At the DFT-r2SCAN level, rhombohedral GaNi8Zr3 (R3m, no. 160) shows a magnetisation of 0.042 T and a spin polarisation at Fermi level of 5 %.
At the r²SCAN+rVV10 level, triclinic C28H12F2I2N4S12 (P-1, no. 2) shows a spin polarisation of current of -10 %.